First-principles data

r²SCAN+rVV10 gives Pb3Cd2S2Se3 [R3m] a hole mass (harmonic mean over directions) of 0.501 m_e.
PBEsol gives In2Al2As3P [Pmm2] a volume of 24.6 Å³/atom.
r²SCAN+D3(BJ)-ATM predicts that Sn2SSe3 [C2] has an energy of formation of -0.41 eV/atom.
LDA gives the tantalum antimonide TaSb2 [Immm] a density of states within about 0.2 eV of the Fermi level of 0.858 states/eV per atom.
HSE06 predicts that In3Al2As5 [Imm2] has a calculated smallest direct gap of 1.253 eV.
rMS-RPBEl gives the Hf-Pt-Al compound Hf6PtAl2 [P-62m] ((11-20)-plane biaxial strain: -1%) a density of states within about 0.2 eV of the Fermi level of 0.823 states/eV per atom, an energy relative to the unstrained cell of 2.834 meV/atom and a mean in-plane stress, positive in tension of -2.254 GPa.
PBEsol gives Ba3Sr3As4P2 [P-62m] a bulk modulus of 42 GPa.
HSE06 gives SrRhNi [Imma] (remark: without LO-TO splitting) a top optical phonon of 202 cm-1.
PBEsol predicts that TaIr3 [P63/mmc] (on the lattice of TaNi3) has a density of states within about 0.2 eV of the Fermi level of 0.260 states/eV per atom.
HSE06 gives the tin silicide SnSi2 [I41/amd] ((110)-plane biaxial strain: -0.8%) a calculated smallest direct gap of 0.554 eV.
r²SCAN gives the magnesium lanthanum palladium silicide MgLaPd2Si [I-4m2] a resistivity times mean free path, ρλ (along c) of 30.70 10⁻¹⁶ Ω m².
PET-OMAD-S (machine-learned potential) gives GaSbNP [P3m1] (using the GaAlNP cell parameters) a lowest optical phonon at the zone centre (negative if imaginary) of 46.04 cm⁻¹.
vdW-DF3-opt2 predicts that Cd4S2SeTe [R3m] has an energy of formation of -0.55 eV/atom.
GLLB-SC gives B4P3Sb [Amm2] (+0.75% [100] uniaxial strain) a calculated band gap of 0.83 eV.
SevenNet-0 (machine-learned potential) predicts that W6Al2GaC3 [Cm] has a volume of 13.4 Å³/atom.
PBEsol gives the Ag-Cu compound AgCu5 [P4/mmm] (under uniaxial strain of +1.5% in the [110] direction, other dimensions fixed) (remark: without LO-TO splitting) a top optical phonon of 244 cm-1.